DFT results

We ran PBEsol on a Rh-on-Pt substitution (Rh(Pt)) in PtAgF4 (space group #69) (1 of 4 replaced) and found that its energy of substitution is -0.66 eV.

When neutral antisite Si on the Cu sublattice (Si(Cu)) in BaCaCu2Si2 (space group #164) (supercell size: 24 atoms) is calculated with LDA, the density of states within about 0.4 eV of the Fermi energy is 0.527 states/eV per atom.

We ran PBEsol+DMFT on the (110) surface plane of Hf2MnRh (space group #123) (4.5 Å slab) and found that its largest persistent d-electron local moment in the paramagnet is 1.676 μB, its maximum short-time (τ = 0) d-shell moment is 2.501 μB and its effective mass enhancement is 2.409.

When Sr4Cu4SOSe2F4 (space group I4mm) is calculated with r2SCAN+D4 (remark: doubtful: it includes the strain energy of another functional's geometry), the formation enthalpy is -2.26 eV/atom.

When a (101)-cut slab of Mg5Y (~13 Å thick ({301} of the parent tetragonal lattice), outermost Mg replaced by Cd) is calculated with r2SCAN, the work function φ is 3.79 eV.

When the (11-20) surface plane of TlCdInBr6 (space group #149) (10.5 Å slab) is calculated with PBEsol, the CBM depth below vacuum is 4.14 eV.

We ran HSE06 on an Au-on-Cu substitution (Au(Cu)) in NiAs-type SnCu (1 of 16 replaced) and found that its energy of substitution is -0.28 eV.

We ran r2SCAN+SOC on Pb substituting for Sn in Na10SrSn12 (space group I-43m) (1 in 24) (remark: doubtful: it includes the strain energy of another functional's geometry) and found that its energy of substitution is 0.02 eV.

When Ag2CuAl2 (space group #166) is calculated with HISS, the calculated bandgap is 0.00 eV.

We ran PET-OMat-S (machine-learned potential) on Heusler NbCo2Al (space group #225) and found that its cell volume per atom is 13.3 Å³ per atom.

When a (11-20)-cut slab of Rb2YScS4 (thickness ≈ 8 Å, K substituted for the outermost Rb) is calculated with PBEsol, the IP is 4.62 eV.

We ran r2SCAN on Na3Cu3P2Se2S6 (space group #1) and found that its density ρ is 3.332 g/cm3, its mean nearest-neighbour distance is 2.247 Å, its a is 6.188 Å, its b lattice parameter is 6.267 Å, its unit-cell parameter c is 8.642 Å and its mean S–neighbor distance (2 nearest neighbors) is 2.177 Å.